First-principles data

HSE06 ΔSCF predicts that a Si atom (bonded to 4 O at 1.61 to 1.63 Å; 5.3 Å into the amorphous SiO2 from the interface at the C face (000-1) of 4H-SiC) in a stack of 4H-SiC with SiO2 films on its polar faces (model 3) (remark: atoms' shifts narrowly missed their lab check; one small model of the interface; the frozen core made Si's shifts 12% too large in test molecules; includes this model's interface dipole) has a Si 2p XPS peak shift toward higher binding energy from the average position inside the 4H-SiC of 2.93 eV. PBEsol ΔSCF on r2SCAN geometries gives Al on Si's site next to a vacancy of O in Si2N2O in Cmc21 (charge -1, atom: Si with 3 N at 1.78 to 1.79 Å, 1.4 Å from the defect) (remark: such values missed their lab check; the frozen core may make Si's shifts 10 to 20% too large) a Si 2p XPS chemical shift relative to the defect-free host of -1.50 eV.